Computed values

Crystal & Space group & lab value & Functional & Result \\
\hline
Sr2TiPbO6 & P4mm & - & SevenNet-0 (machine-learned potential) & elastic modulus C$_{44}$ 42.89 GPa; ω$_{max}$(Γ) of the simulation cell 717.2 cm-1; Poisson's ratio (Voigt–Reuss–Hill average) 0.273; longitudinal wave velocity of the polycrystalline aggregate 4.813 km/s; v$_t$ (polycrystal) 2.688 km/s; Θ$_D$ (elastic) 365.6 K \\
ferroelectric LiNbO3 & R3c & C44 60 GPa (trigonal, 298 K), Poisson's ratio 0.25, longitudinal speed of sound 6.57 km/s (acoustic velocity for backward Brillouin scattering), transverse speed of sound 3.777 km/s (trigonal, single crystal, 293 K, Hill average of single-crystal constants, adiabatic, resonance), Debye temperature 583 K (4 to 10 K, calorimetric, niobium-rich crystal, heat capacity) & DFT (PBE) & elastic modulus C$_{44}$ 46.79 GPa; Poisson's ratio (Voigt–Reuss–Hill average) 0.272; longitudinal wave velocity of the polycrystalline aggregate 6.291 km/s; v$_t$ (polycrystal) 3.522 km/s; Θ$_D$ (elastic) 526.8 K \\
AlIn7Te2Se3S3 & P3m1 & - & MACE-MPA-0+D3(BJ) (machine-learned potential) & elastic modulus C$_{44}$ 9.27 GPa; ω$_{max}$(Γ) of the simulation cell 309.9 cm-1; alloy formation enthalpy from the P3m1 parent compounds In$_8$Te$_2$Se$_3$S$_3$ and Al$_8$Te$_2$Se$_3$S$_3$ 2.012 meV per atom; Poisson's ratio (Voigt–Reuss–Hill average) 0.277 \\